{"formula": "aluminum substituted on the hafnium site at the 180° domain wall on (010) in ferroelectric Pca2_1 Hf0.5Zr0.5O2", "case": "same tetragonal pattern either side, aligned polar layers, cations layer-ordered with planes alternating along c, biaxial strain of -1% across the polar axis, charge state -1, defect position (0, 0, 0) relative to the non-polar parent cell, one defect per 53 Å² of wall, wall stepping with oxygen held in its cation tetrahedron", "xc": "PBEsol on r²SCAN+rVV10 geometries", "remark": "not checked against measurements; the wall slides freely from some places; uncorrected for its images' field, which can attract the wall", "overall energy barrier for the domain wall to pass the defect, easier direction [eV]": 0.433, "overall barrier to wall passage through the defect, higher-barrier direction [eV]": 0.434}